Calculated properties

With HSE03+SOC, we obtain for trigonal As2CaLaNi2 [P-3m1] a calculated E_gap of 0.00 eV.